Calculated properties

| crystal | system | method | remark | result |
|---|---|---|---|---|
| biaxially strained (+1.5%) clean Si(001)-(2×1) | neutral S atom on Si's site, A = 2.44 nm² per surface cell | r2SCAN+rVV10 | includes a rearrangement of the surface; the reference's carrier lies at the surface, so it depends on that one's depth | mean length of the S atom's bonds to the host (in the second atomic layer) 2.42 Å; mean length of the S atom's bonds to the host (in the fourth atomic layer (under a dimer row)) 2.23 Å |
| C(001)-(2×1):H | neutral S atom on C's site, A = 1.01 nm² per surface cell | r2SCAN+rVV10 | a carrier lies partly on the slab's underside; its electronic state is in doubt | mean length of the S atom's bonds to the host (in the fourth atomic layer (under a dimer row)) 1.69 Å; mean length of the S atom's bonds to the host (in the sixth atomic layer) 1.72 Å; mean length of the S atom's bonds to the host (in the ninth atomic layer) 1.72 Å |